Computed values

## MgZnO2 (Pmc21) with Nb replacing 12.5% of the Mg atoms, i.e. 2.6×10²¹ Nb atoms per cm³, ordered alloy phase, periodic dopants in the neutral charge state, undoped r2SCAN lattice vectors, spin-orbit effects omitted
TASK on r²SCAN geometries results
remark: not checked against measurements
first moment of the minority-spin Nb d-derived conduction-band level, measured from the VBM: 6.82 eV
onset of the minority-spin Nb d-derived conduction-band states above the VBM: 6.11 eV
E_top(Nb d, minority spin, in CB) − E_VBM: 8.43 eV
degree of filling of the minority-spin niobium d impurity level lying in the conduction band: 0.0 %
localisation on Nb of the minority-spin Nb d level resonant in the conduction band: 61 %